compound & symmetry & case & functional & remark & E_ads per F atom (vs. ½ F2, negative = exothermic, ZPE excluded) [eV] \\
\hline
PtAl & P213 & free-standing 1.22 nm thick (100) film, 10 atomic layers, both faces Al/Pt-terminated and cut 0.92 Å above the next Al/Pt layer, with 4.2 F atoms/nm² adsorbed in an ordered layer on the top face & PBEsol on rescaled r²SCAN geometries & not checked against measurements & -3.87 \\